formula; symmetry; system; theory; remark; result
CuSiO3; Pmma; Ca substituting for Cu, 1 in 8; r2SCAN+rVV10; not the ground state; energy of substitution -4.9 eV
CrGa6La2; Fm-3m; -; HSE; not the ground state; net magnetization 0.4 μB/atom
Cl6Cs2KRh; Fm-3m; neutral Cs antisite on the K site (Cs_K), 40-atom host supercell, chemical potentials taken from the elemental phases; r2SCAN+D3(BJ); -; formation enthalpy 0.7 eV
BiNiZr; Cmcm; 2D sheet, 1-layer slab; PBEsol+DMFT; -; "maximum long-time d-shell magnetic moment in the paramagnetic phase 0.052 Bohr magnetons; max. instantaneous d moment 1.037 Bohr magnetons; m*/m_band 1.080"